Computed values

Within GFN1-xTB (tight binding), PbSi2N4 in Cc is found to have a bulk modulus of 145 GPa. Ga3P2As in Imm2 was studied in r2SCAN, where its bulk modulus equals 82 GPa. Within PBEsol, Sn2SSe in P4/mmm (same cell size and shape as Cd2SSe) is found to have a bulk modulus of 113 GPa. Within MACE-MPA-0+D3(BJ) (machine-learned potential), Mg2Zn5O7 in R3m is found to have a bulk modulus of 134 GPa. CuGe3Se3Te in P4/mmm was studied in MACE-MPA-0 (machine-learned potential), where its bulk modulus equals 60 GPa. Within PBE, wurtzite magnesium telluride is found to have a bulk modulus of 34 GPa. CuTlSSe in Pmm2 was studied in PET-MAD-S 1.6 (machine-learned potential), where its bulk modulus equals 62 GPa. Within Stillinger-Weber (force field), Cd3SeTe2 in Imm2 (same cell size and shape as Hg3SeTe2) is found to have a bulk modulus of 46 GPa.